Simulation summary

Calculations on Hf_Ga–v_Ga in beta-Ga2O3 (charge -1, spin 1/2, on the Ga site with 4 O at a mean 1.84 Å and the Ga site with 4 O at a mean 1.84 Å, about Cs symmetry, nucleus: Ga with 6 O at 1.93 to 2.11 Å, 1.99 Å from the atom with the most spin, mean of 2 alike) with hybrid DFT (HSE06) (remark: this charge is never the stable one; the isotropic part lacks core polarization) yield a ⁶⁹Ga isotropic hyperfine coupling of -83.7 MHz and an anisotropic part (A∥ − a_iso)/2 of the ⁶⁹Ga hyperfine interaction of -0.75 MHz.
With r²SCAN on HSE06 geometries, we obtain for In on Ga's site next to Mn on Ga's site in wurtzite GaN in P63mc (charge +1, spin 3/2, about C1 symmetry, nucleus: Ga with 4 N at 1.93 to 1.97 Å, 3.21 Å from the atom with the most spin) (remark: the isotropic part lacks core polarization; in a test radical the isotropic part was over 25% off the all-electron value) a ⁶⁹Ga isotropic hyperfine coupling of 29.3 MHz and an anisotropic part (A∥ − a_iso)/2 of the ⁶⁹Ga hyperfine interaction of 2.02 MHz.
Calculations on B_Ga–O_As in ZB GaAs (charge 0, spin 1/2, about C3v symmetry, nucleus: Ga with 4 As at 2.44 to 2.49 Å, 3.9 Å from the atom with the most spin, mean of 6 alike) with DD-PBE0 on HSE06 geometries (remark: this charge is never the stable one; the isotropic part lacks core polarization) yield a ⁶⁹Ga isotropic hyperfine coupling of 48.2 MHz and an anisotropic part (A∥ − a_iso)/2 of the ⁶⁹Ga hyperfine interaction of 1.38 MHz.